Within HSE06 ΔSCF on r²SCAN geometries, Hf on Al's site next to Y on Al's site in α-Al2O3 (R-3c) (charge -1, atom: O with 2 Al at 1.80 to 2.02 Å, 1 Hf at 2.05 Å and 1 Y at 2.09 Å, 2.0 Å from the defect) (remark: such values missed their lab check) is found to have a core-level O 1s binding-energy shift (relative to the perfect crystal) of -1.08 eV.

Within TASK on r²SCAN geometries, 4H-SiC (space group P6₃mc) in which Tl replaces 6.25% of the C atoms (3.0×10²¹ cm⁻³) (uncharged dopants in a regular array, each on a hexagonal site next to 4 silicon atoms, r2SCAN lattice as before doping, 3m symmetry at the dopant, SOC ignored) (remark: not checked against measurements; the structure may be peculiar to so small a cell; another form is close in energy, and other methods may prefer it) is found to have a computed mean energy of the lowest impurity band in the gap (above the valence band edge) of 0.34 eV, a computed bottom of the lowest impurity band in the gap (above the valence band edge) of -0.09 eV, a computed top of the lowest impurity band in the gap (above the valence band edge) of 0.65 eV, a filling of the lowest impurity band in the gap of 100 %, a share on Tl of the lowest impurity band in the gap of 16 % and a share on Tl's neighbors of the lowest impurity band in the gap of 29 %.

The recoil ejection of HfBr2 from the surface of originally bare monoclinic HfO2(-111) on which O has been replaced by 2 Br at 3.1 per nm² (30.62 eV recoil along the outward surface normal applied to HfBr2 as a unit, bridging ligands included, 4 Hf-O and 3 Br-Hf surface bonds, Hf 2.50 Å beneath the topmost atom, 1.31 nm² supercell, T = 0 K, single MD trajectory, fragment taken as the kicked atoms with any ligands carried along, less any that detached) was studied in r²SCAN molecular dynamics, where its magnetic moment within the departing fragment's atomic spheres (at 13.89 fs) equals 0.00 μB, its magnetic moment within the departing fragment's atomic spheres (at 25.18 fs) equals 0.00 μB, its magnetic moment within the departing fragment's atomic spheres (at 39.43 fs) equals 0.00 μB, its magnetic moment within the departing fragment's atomic spheres (at 54.51 fs) equals 0.00 μB, its magnetic moment within the departing fragment's atomic spheres (at 70.46 fs) equals 0.00 μB and its magnetic moment within the departing fragment's atomic spheres (at 90.18 fs) equals 0.00 μB.

Within r²SCAN, a complex of a sulfur substitutional on oxygen and a copper substitutional on zinc in zinc(II) oxide (ZnO) (charge +2, C1 symmetry, local vibrational mode: the highest of 3 found about its light atoms, mainly a stretch of O-S) (remark: its lab check passed, but had no case like this) is found to have an isotope shift of the harmonic wavenumber (³⁴S in place of ³²S at the defect's S) of -6.2 cm-1 and an isotope shift of the harmonic wavenumber (¹⁸O in place of ¹⁶O at an O 1.66 Å from the defect's S) of -26.7 cm-1.

Within HSE06 ΔSCF on r²SCAN+rVV10 geometries, a Br atom (no bond to the surface; accepting 2 H bonds from N) of reacted HBr (split into Br (with no bond to the surface) and H (on N)) on amorphous Si3N4 (F: 4.3 nm⁻², NH: 4.3 nm⁻²) (adsorbed at an areal density of 0.86/nm²) (remark: not checked against measurements; one small patch, and a learned potential made the glass; the surface is metastable, as it has a lower form; other products may be lower) is found to have a core-level Br 3d5/2 binding-energy shift (relative to Br bonded to H in gaseous HBr) of -5.42 eV.

Within optB88-vdW//rev-vdW-DF2, the elementary step AlH(CH3)2* → Al(CH3)2* + H* on NiAl(110) (Al/Ni termination, CH3 precoverage 7.5 nm⁻²) (periodic surface cell of 0.94 square nanometres) (remark: the same calculation in rev-vdW-DF2 missed its lab check on clean surfaces' barriers; the layer has a lower arrangement that the search missed; counts from the reactant's rearranged layer; the top may be too high, as its layer is in a higher form than the reactant's) is found to have an energy of the transition state relative to the gas-phase reactant of -0.71 eV and an energy of the transition state less that on the clean surface, both relative to the gas of 0.93 eV.

Within r²SCAN, a Zn atom (bonded to 4 O at 1.85 to 2.08 Å) in amorphous oxide with a metal composition of In:Ga:Zn = 2:1:3 (pristine structure from quench run 5) (remark: such values missed their lab check; a learned potential made the glass) is found to have a quadrupole coupling C_Q of ⁶⁷Zn of -29.4 MHz and a field-gradient asymmetry η of 0.46.

A complex of hydrogen in an interstitial position and a substitutional sulfur impurity in cubic diamond (carbon) (total magnetization (μB): 0 for q = +1, 1 for q = 0) was studied in HISS (remark: such barriers missed their lab check, and real ones can be far lower), where its Marcus capture barrier (electron capture at charge +1) equals 0.42 eV.

Within LAK on r²SCAN geometries, an In atom (bonded to 6 O; 3.16 Å from the defect) at interstitial H (charge -1; as a hydroxyl; nearest metals In at 2.5 Å, In at 2.7 Å, In at 2.8 Å, In at 3.2 Å and In at 3.3 Å) in amorphous oxide with a metal composition of In:Ga:Zn = 4:1:1 (remark: such values missed their lab check, which had only other elements; a learned potential made the glass; metals trap two of the electrons, and in HSE06 such forms are almost never as stable as charge +1; includes a lasting rearrangement of the glass) is found to have a quadrupole coupling C_Q of ¹¹⁵In of -109 MHz.

a lone Pd ad-atom on Nb(110) was studied in transition-state theory on PBEsol with r²SCAN+rVV10's prefactor (remark: the same calculation in r2SCAN+rVV10 missed its lab check on barriers), where its rate per path of hopping in the easiest direction (25 °C) equals 25000 s⁻¹, its rate per path of hopping in the easiest direction (100 °C) equals 910000 s⁻¹, its rate per path of hopping in the easiest direction (250 °C) equals 5.5e+07 s⁻¹ and its rate per path of hopping in the easiest direction (400 °C) equals 5.3e+08 s⁻¹.

Within RPBE on r²SCAN geometries, dissolved Ni in NbAl3 (I4/mmm) (rich limits set by the pure elements or spontaneous vacancies, ignoring other compounds) (remark: the same calculation in r2SCAN missed its lab check) is found to have an equilibrium activation energy of diffusion by Al vacancies, from its most stable site (Nb-rich) of 3.38 eV and an equilibrium activation energy of diffusion by Al vacancies, from its most stable site (Al-rich) of 4.67 eV.

S on P's site in zinc-blende InP (F-43m) (in its lowest form at each charge) was studied in r²SCAN, where its isotropic principal value of the elastic dipole (positive if it expands the crystal) (charge +1, Fermi level at the valence band top) equals 1.2 eV.

A molybdenum substitutional on zirconium in m-zirconium oxide (charge +1, spin 1/2, about C1 symmetry, nucleus: Zr with 7 O at 2.03 to 2.28 Å, 3.32 Å from the atom with the most spin) was studied in r²SCAN on HSE06 geometries (remark: hardly checked against measurements for such a metal; the isotropic part is numerically unsure by about 3 MHz; the isotropic part lacks core polarization; in a test radical the isotropic part was over 25% off the all-electron value), where its isotropic ⁹¹Zr hyperfine coupling a equals -4.63 MHz.

An unsupported nanowire of diameter 0.63 nm with its axis along [001], made of diplatinum silicide (Pt2Si) (I4/mmm, tetragonal) (12 atoms/cell, cell formula Pt8Si4) was studied in r²SCAN (remark: not checked against measurements), where its excess energy over the bulk crystal (0 K) equals 1.176 eV/atom and its excess energy per nominal surface area (0 K) equals 1.92 J/m².

the dissociative (e,2e) reaction of gas-phase ZnCl(OAc) leading to neutral Zn(OAc) and the Cl⁺ ion was studied in CCSD(T)//ωB97X-D3(BJ) (remark: not checked against measurements), where its thermochemical threshold energy at 0 K equals 17.41 eV.

the sublimation 1/2 Al2(CH2SiMe3)4(OiPr)2(s) → AlC11H29OSi2(g) (CH2SiMe3 has SMILES C[Si](C)(C)[CH2-]) (molecular crystal, space group P-1, 2 formula units per primitive cell, hypothetical packing copied from the In analogue) was studied in r²SCAN+rVV10//rev-vdW-DF2 (remark: the same calculation in rev-vdW-DF2 missed its lab check on differences between like compounds), where its static sublimation energy (no vibrations) equals 204.3 kJ/mol and its sublimation enthalpy at 298 K (estimated as the static energy minus 2RT) equals 199.4 kJ/mol.

Within rev-vdW-DF2, CH/IrSi(011) (b < a < c setting, Si-terminated) with 7.6 Si/nm² preadsorbed (periodic surface cell of 1.57 square nanometres) (remark: this method missed its lab check on clean surfaces) is found to have a formation energy (against CH4(g) and H2(g)) of -0.09 eV and a change in adsorption energy from the clean surface (positive if weaker) of -1.92 eV.

Within r²SCAN, substitutional W at the Al site of the Σ5 (210)[001] symmetric tilt grain boundary in CsCl-type RuAl (solute swapped for an Al atom 3.6 Å from the plane of the boundary, one per 1.19 nm² of boundary area) (remark: not checked against measurements) is found to have a segregation energy from a substitutional site in bulk RuAl (negative if bound) of 0.46 eV.

Within HSE, a Si atom (bonded to 3 N at 1.71 to 1.79 Å and 1 Se at 2.27 Å; bonded to the added Se; 2.1 Å into the amorphous Si3N4 from the interface at the metal face (0001) of Al0.25Ga0.75N) at an N dangling bond (backed by two Si and one Al) with Se in place of the N (charge 0; 1.4 Å into the amorphous Si3N4 from the interface at the metal face (0001) of Al0.25Ga0.75N) in a stack of Al0.25Ga0.75N capped with Si3N4 on its polar surfaces (remark: one small model of the interface) is found to have an intrinsic-atomic-orbital (IAO) charge of Si (ground state) of 1.29 e.

Within PBEsol ΔSCF on r²SCAN+rVV10 geometries, a Cl atom (bonded to W, and to 2 Mo of the surface) of intact adsorbed WCl5 on Mo(110), with half a layer of O in threefold hollows (2×1) (coverage 0.89 per nm²) (remark: not checked against measurements; partly dissociated, with a bond stretched by over 18%; at best metastable, as a reacted form is lower) is found to have a core-level Cl 2p3/2 binding-energy shift (relative to Cl bonded to H in gaseous HCl, after adding the adsorbate-free surface's work function) of -3.42 eV.

The ligand transfer F* + NbCl5 → Cl* + NbFCl4, which hands Cl to a top La atom (originally bonded to 9 F) on LaF3 (0001) (in-plane supercell area: 1.33 nm2) was studied in RPBE//r²SCAN+rVV10 (remark: not checked against measurements), where its adsorption energy before reaction (negative if bound) equals -0.03 eV, its reaction energy (from the separated reactants to the separated products) equals -0.20 eV, its reaction energy (from the separated reactants to the adsorbed products, before desorption) equals 1.07 eV and its desorption energy of the gaseous product equals -1.27 eV.

Within HSE06-D3(BJ)//r²SCAN+rVV10 with a ωB97M-V cluster correction, the reaction O-VCl3* + NH3 → O-VCl2(NH2)* + HCl (co-reactant's ligand exchange; following O-H* + VCl4 → O-VCl3* + HCl; the grafted V is bonded to one O and one OH of the surface) on α-cristobalite SiO2(101) with single silanols (one OH per surface Si) at 4.9 per nm² (1.63 nm² simulation cell) (remark: r2SCAN+rVV10 missed its lab check on barriers; a lower path may exist) is found to have an activation barrier (from the adsorbed state) of 1.85 eV, a transition-state energy (relative to the separated reactants) of 0.53 eV, a reverse barrier (from the adsorbed products) of 0.26 eV and an overall barrier (largest rise from any state to a later one, desorption included) of 1.85 eV.

Within BEEF-vdW on rev-vdW-DF2 geometries, an ordered monolayer of the carboxylic acid C13H26O2 (R-COOH → RCOO* + ½ H2, R = dodecyl) on clean Ta-terminated θ-TaN(0001) (surface density 3.84 molecules per nm², 2 in each cell) (remark: not checked against measurements) is found to have a work function of the uncoated surface of 5.25 eV.

Within PBE0-D3(BJ) on r²SCAN+rVV10 geometries, the reaction Hf-O + HCl → Hf-Cl + H-O of one molecule with one Hf-O bond in Hf2Si2O5N2 (amorphous) (attack on Hf (linked to 4 O, 2 N) with O leaving (linked to 1 Si, 2 Hf, at 93° and 135° to the breaking bond), for one representative linkage of 2.22 Å) (remark: a learned potential made the glass; the molecule splits at another bond first) is found to have a computed gap of the cell at Γ (in the product) of 5.20 eV.

Within r²SCAN, Ni substituting for Si at the (112)[1-10] symmetric tilt grain boundary in C11b WSi2 (substituting on the most open Si site, one solute atom per 0.82 nm²) (remark: not checked against measurements) is found to have a segregation energy from a substitutional site in bulk WSi2 (negative if bound) of -0.38 eV.

Within rev-vdW-DF2//r²SCAN+rVV10, a neutral Ge atom on Ga's site in GaSb(110) clean surface (1.58 nm² simulation cell) (remark: r2SCAN+rVV10 missed its lab check) is found to have a segregation energy from the sixth atomic layer to the top atomic layer (negative if favourable) of -0.43 eV, a segregation energy from the sixth atomic layer to the second atomic layer (negative if favourable) of -0.13 eV, a segregation energy from the sixth atomic layer to the third atomic layer (negative if favourable) of -0.12 eV and a segregation energy from the sixth atomic layer to the fourth atomic layer (negative if favourable) of -0.02 eV.

Within GGA-PBEsol, Ni at the Ir(111)/3C-SiC(111) coincidence interface with Si-terminated SiC (1 solute per 0.77 nm², 4:3 surface unit cell match, twist angle 30°, SiC strain 1.9% and 1.9%) (remark: the same calculation in r2SCAN missed its lab check; an idealized interface, with no sites tried inside the SiC; the conductor would break within itself first; includes a transfer of charge that parted faces wouldn't have) is found to have a Rice-Wang change in the work of separation per solute atom (negative if embrittling) (solute on the SiC fracture surface) of 0.29 eV.

gaseous TaCl4(NHtBu) (name: (tert-butylamido)tetrachlorotantalum) was studied in binary-encounter-Bethe (BEB) theory on G0W0 levels//ωB97X-D3(BJ) (remark: not checked against measurements), where its electron-impact ionization rate coefficient (Maxwellian electrons, kT = 2 eV) equals 5.9e-16 m³/s, its electron-impact ionization rate coefficient (Maxwellian electrons, kT = 3 eV) equals 5.7e-15 m³/s, its electron-impact ionization rate coefficient (Maxwellian electrons, kT = 5 eV) equals 4.1e-14 m³/s and its electron-impact ionization rate coefficient (Maxwellian electrons, kT = 10 eV) equals 2.2e-13 m³/s.

Within RPBE on rescaled r²SCAN geometries, cleavage along a (111) plane doped with Ge at Si sites in cobalt disilicide (CoSi2) (Fm-3m, cubic) (CaF2-type structure, Ge areal density 2.05 nm⁻² or 1 per 4 in-plane primitive cells, neutral supercell, cut between layers spaced 1.53 Å, Si outermost on both faces) (remark: not checked against measurements) is found to have a change in the rigid work of separation per Ge atom (from the pure crystal's) of -0.76 eV, a peak traction (in rigid separation, estimated at r2SCAN's peak opening) of 23.1 GPa and a relative change in the peak traction (from the pure crystal's, estimated at r2SCAN's peak opening) of -8.4 %.

Within BEEF-vdW on rev-vdW-DF2 geometries, an ordered monolayer of the carboxylic acid C12H24O3 (R-COOH → RCOO* + H*, R = 11-hydroxyundecyl, H* on a surface anion) on clean rutile TiO2(110) (surface density 3.49 molecules per nm², 2 in each cell) (remark: this kind of calculation missed its lab check; sensitive to the slab's thickness; such changes were mostly too negative) is found to have a change in work function on coating (the step in the vacuum level, with no band bending) of -0.91 eV.

A Zn atom (bonded to 4 O; 3.43 Å from the defect) at interstitial H (charge -1; as a hydroxyl; nearest metals Zn at 2.3 Å, In at 2.4 Å, Zn at 2.5 Å, Zn at 2.6 Å and In at 3.1 Å) in amorphous indium-zinc oxide (1:2 In:Zn) was studied in HSE06 on r²SCAN geometries (remark: such values missed their lab check; a learned potential made the glass; it may ionize in a larger cell; metals trap two of the electrons, and in HSE06 such forms are almost never as stable as charge +1; includes a lasting rearrangement of the glass; the sign means little, as η is near 1), where its quadrupole coupling C_Q of ⁶⁷Zn equals -8.0 MHz.

Within GGA-PBEsol, planar-constrained hexagonal h-AlN with 25% of the cations replaced by Ca and 25% by Ge (fully relaxed, single Al24Ca12Ge12N48 SQS) (remark: not checked against measurements) is found to have an energy relative to the wurtzite phase of 249.2 meV per formula unit.